## InAs (space group F-43m) doped with S to 1.1×10²¹ cm⁻³ (6.25% substitution of As), periodic doping, neutral charge state, lattice vectors held at pristine r2SCAN+rVV10 values, SOC off
TASK on r2SCAN geometries results
remark: the same calculation in HSE06 missed its lab check
calculated doping-induced band gap change between the host-like band edges: -0.055 eV

## heavily gallium-doped Si₃Ge (P-4m2) with 12.5% germanium-site substitution (1.5×10²¹ cm⁻³), atomically ordered alloy, neutral dopants on a regular lattice, r2SCAN cell of the dopant-free crystal, SOC off
HSE06 on r2SCAN geometries results
remark: this method missed its lab check
calculated doping-induced band gap change between the host-like band edges: -0.090 eV

## Mg-substituted GaN (P63mc, Ga-site dopant fraction 1.39%, dopant density 6.1×10²⁰ cm⁻³), neutral dopants arranged periodically, fixed undoped r2SCAN cell, without spin-orbit interaction
DFT-r2SCAN results
remark: the same calculation in HSE06 missed its lab check
calculated doping-induced band gap change between the host-like band edges: 0.007 eV

## GaAs (space group F-43m) doped with Bi to 1.4×10²¹ cm⁻³ (6.25% substitution of As), neutral dopants arranged periodically, fixed undoped r2SCAN cell, without spin-orbit interaction
LAK on r2SCAN geometries results
remark: the same calculation in HSE06 missed its lab check
calculated doping-induced band gap change between the host-like band edges: -0.143 eV

## Al-substituted InGaZnO₄ (R3m, 25% of the Ga sublattice, 3.1×10²¹ cm⁻³), layered Ga/Zn ordering, periodically repeated neutral impurities, r2SCAN lattice of the pure host crystal, spin-orbit coupling not included
TASK on r2SCAN geometries results
remark: the same calculation in HSE06 missed its lab check
calculated doping-induced band gap change between the host-like band edges: 0.162 eV

## InAs (F-43m) with C on 1.56% of the As sites (2.8×10²⁰ cm⁻³), periodic array of neutral dopants, at the undoped r2SCAN+rVV10 lattice, no spin-orbit coupling
TASK on r2SCAN geometries results
remark: the same calculation in HSE06 missed its lab check
calculated doping-induced band gap change between the host-like band edges: -0.056 eV

## phosphorus-doped germanium (Fd-3m) with a substitutional dopant concentration of 8.1×10²⁰ cm⁻³ (1.85 at.%), neutral dopants arranged periodically, fixed undoped r2SCAN cell, without spin-orbit interaction, Ec evaluated at L
HSE06 on r2SCAN geometries results
remark: this method missed its lab check; the band edge that is followed isn't the host's outermost in this method
calculated doping-induced band gap change between the host-like band edges: -0.101 eV

## 2H-MoS2 (P63/mmc) with Ta on 2% of the Mo sites (3.7×10²⁰ cm⁻³), bulk layered crystal, periodic array of neutral dopants, at the undoped r2SCAN+rVV10 lattice, no spin-orbit coupling
r2SCAN on r2SCAN+rVV10 geometries results
remark: the same calculation in HSE06 missed its lab check
calculated doping-induced band gap change between the host-like band edges: -0.024 eV

## 3C-SiC (F-43m) with Sn on 1.56% of the C sites (7.6×10²⁰ cm⁻³), periodic array of neutral dopants, at the undoped r2SCAN lattice, no spin-orbit coupling
DFT-r2SCAN results
remark: the same calculation in HSE06 missed its lab check; other states lie between the host-like edges
calculated doping-induced band gap change between the host-like band edges: 0.115 eV

## C-substituted Si₃Ge (P-4m2, 3.12% of Ge atoms replaced, dopant density 3.8×10²⁰ cm⁻³), atomically ordered alloy, neutral dopants on a regular lattice, r2SCAN cell of the dopant-free crystal, SOC off
DFT-r2SCAN results
remark: the same calculation in HSE06 missed its lab check
calculated doping-induced band gap change between the host-like band edges: -0.012 eV

## Ge-doped SnO₂ (P42/mnm, 4.17% of Sn sites substituted, 1.1×10²¹ cm⁻³), neutral dopants arranged periodically, fixed undoped r2SCAN cell, without spin-orbit interaction
HSE06 on r2SCAN geometries results
remark: this method missed its lab check
calculated doping-induced band gap change between the host-like band edges: -0.133 eV

## gallium-doped silicon (Fd-3m) with a substitutional dopant concentration of 7.7×10²⁰ cm⁻³ (1.56 at.%), neutral dopants arranged periodically, fixed undoped r2SCAN cell, without spin-orbit interaction
LAK on r2SCAN geometries results
remark: the same calculation in HSE06 missed its lab check
calculated doping-induced band gap change between the host-like band edges: -0.079 eV

## P63mc ZnO containing 1.2×10²¹ cm⁻³ of Be_Zn substitutional defects (2.78% of Zn sites), neutral dopants arranged periodically, fixed undoped r2SCAN cell, without spin-orbit interaction
TASK on r2SCAN geometries results
remark: the same calculation in HSE06 missed its lab check
calculated doping-induced band gap change between the host-like band edges: 0.059 eV

## β-Ga2O3 (C2/m) with Al on 8.33% of the Ga sites (3.2×10²¹ cm⁻³), periodic array of neutral dopants, site beside 6 O, at the undoped r2SCAN lattice, site symmetry m, no spin-orbit coupling
HSE06 on r2SCAN geometries results
remark: this method missed its lab check; another form is close in energy, and other methods may prefer it
calculated doping-induced band gap change between the host-like band edges: 0.049 eV

## diamond (Fd-3m) with 1.56% of the C atoms replaced by N (2.8×10²¹ cm⁻³), without spin-orbit coupling, r2SCAN cell size and shape kept as before doping, periodically spaced neutral dopants, local point group 3m
HSE06 on r2SCAN geometries results
remark: not checked against measurements; other states lie between the host-like edges
calculated doping-induced band gap change between the host-like band edges: -0.065 eV
calculated lowest unoccupied minus highest occupied band energy in the doped supercell over the k-point set: 1.899 eV

## heavily tin-doped Si₃Ge (P-4m2) with 4.17% silicon-site substitution (1.5×10²¹ cm⁻³), ordered alloy, periodic array of neutral dopants, site beside 2 Si and 2 Ge, at the undoped r2SCAN lattice, site symmetry mm2, no spin-orbit coupling
HSE06 on r2SCAN geometries results
remark: this method missed its lab check; another form is close in energy, and other methods may prefer it
calculated doping-induced band gap change between the host-like band edges: -0.073 eV